r²SCAN+D3(BJ) predicts that an ultrathin sheet of Sb2SeTe2 (remark: doubtful) has an ionization potential of 5.1 eV.

DFT-LDA gives an ultrathin sheet of cadmium(II) bromide (CdBr2) an ionization potential of 7.4 eV.

HSE06@PBE gives an ultrathin sheet of HfZrSe4 (biaxially strained in plane by +2%) an ionization potential of 6.2 eV.

DFT (PBEsol) predicts that an ultrathin sheet of SnSSe (remark: doubtful) has an ionization potential of 6.0 eV.

WC gives an ultrathin sheet of zirconium nitride chloride (ZrNCl) (biaxially strained in plane by +2.4%) an ionization potential of 6.5 eV.

DFT (PBEsol) predicts that an ultrathin sheet of NbMo2ReS8 has an ionization potential of 5.7 eV.

DFT (PBE) gives an ultrathin sheet of indium(III) chloride (InCl3) an ionization potential of 8.2 eV.

PBE+D4 predicts that an ultrathin sheet of gallium(II) sulfide (GaS) (uniaxially strained in-plane by +3%, normal to a shortest lattice vector) has an ionization potential of 6.3 eV.